{"formula": "CaLa3V4O12", "sg": "No. 6", "xc": "DFT (r2SCAN)", "net magnetization [Bohr magnetons per atom]": 0.00}
{"formula": "YRhSn", "sg": "No. 189", "xc": "r2SCAN+rVV10", "net magnetization [Bohr magnetons per atom]": 0.00}
{"formula": "ZrNi2Al5", "sg": "No. 139", "xc": "DFT (r2SCAN)", "net magnetization [Bohr magnetons per atom]": 0.00}
{"formula": "Tl3W2Br9", "sg": "P-3m1", "xc": "r2SCAN+rVV10", "net magnetization [Bohr magnetons per atom]": 0.00}